First-principles data

We ran HSE06//r2SCAN+rVV10 on the removal of one surface atom as GeBr(g) on partially Br-substituted Ge(100)-(2×1):H (one H per dimer atom, 6.3 H nm⁻² exchanged for Br) (1.28 nm² cell) (remark: not checked against measurements; an upper bound) and found that its removal energy (at the easiest site found, with any ligands taken from the surface) is 4.50 eV.
We ran r2SCAN+rVV10 on Si$_2$Cl$_6$ adsorbate on a clean wurtzite ZnO(10-10) slab (coverage 0.75 per nm², reacted: split into Si2Cl5 (on O and Zn) and Cl (on Zn), 1 Si-Cl bond opened) (remark: not checked against measurements; other products may be lower) and found that its reactive adsorption energy from the gas (negative if exothermic) is -3.90 eV.
We ran rev-vdW-DF2 on a HfS$_2$/CuInP$_2$Se$_6$ heterostructure (monolayer on polar monolayer) (√3×√3 on 1×1 cells, rotated by 30°, the polar layer strained to fit, the polar layer's dipole away from HfS2, which lies on its side without the Cu) (remark: not checked against measurements) and found that its valence band offset (HfS2's edge minus the polar layer's) is -0.792 eV, its valence band edge of HfS2 relative to the vacuum below the polar layer is -6.107 eV, its conduction band offset (HfS2's edge minus the polar layer's) is -0.603 eV and its conduction band edge of HfS2 relative to the vacuum below the polar layer is -4.924 eV.
When a substitutional rhodium impurity at the hafnium site in ordered Hf$_{0.5}$Zr$_{0.5}$O$_2$ (space group Pc, no. 7) (net spin 1 μB at charge 0 and 0 μB at charge -1) is calculated with DD-r2SCAN (remark: such values missed their lab check), the relaxation energy (charge 0, from the geometry of charge -1) is 0.90 eV, the Huang Rhys factor (charge 0, from the geometry of charge -1) is 18, the effective phonon energy (charge 0, along the 0/-1 configuration coordinate) is 43 meV, the relaxation energy (charge -1, from the geometry of charge 0) is 0.94 eV, the Huang Rhys factor (charge -1, from the geometry of charge 0) is 20 and the effective phonon energy (charge -1, along the 0/-1 configuration coordinate) is 40 meV.
When the transition state of the gas-phase ligand exchange ZrCl4 + BBr3 → ZrBrCl3 + BBr2Cl (singlet path, step 2 of 2) is calculated with ωB97X-D3(BJ), the magnitude of the imaginary frequency is 32 cm-1, the Zr-Br distance (additional bond between the two reactants) is 2.74 Å, the Zr-Br Mayer bond order (additional bond between the two reactants) is 0.56 and the total Hirshfeld charge on the first reactant's atoms is -0.03 e.
When SiBr$_4$ + GeH$_3$ → SiBr$_3$ + GeH$_3$Br (abstraction, gas phase) is calculated with r2SCAN-D4//ωB97X-D3(BJ), the reaction enthalpy at 298 K is 10.8 kJ/mol.
We ran r2SCAN+rVV10 on a free-standing (100) film of 6 cation layers cut from β (C2/m) Ga2O3 (indexed on a 12.2 × 3.0 × 5.8 Å cell, 2×1 cell, bare, doped with 2 N for O and 1 O vacancy per 35 Å² cell, dopants in the second cation layer) (remark: not checked against measurements) and found that its solution energy (taking up NH3 and giving off H2O) is 2.770 eV per N and its change on doping in the vacuum-level step (face near the dopants minus far face) is -1.19 eV.
When the etch step (*Si)(*SiF)2SiF + F2(g) → (*Si)(*SiF)SiF2 + *SiF2 (F2 breaking the Si-Si chain bond) on slab of Si(110) whose top-layer atoms are each capped with one F (1.25 nm² cell) is calculated with r2SCAN+rVV10 (remark: the molecule's second half may instead land elsewhere or escape), the zero-point correction to the reaction energy (from the separated reactants to the product) is 0.09 eV.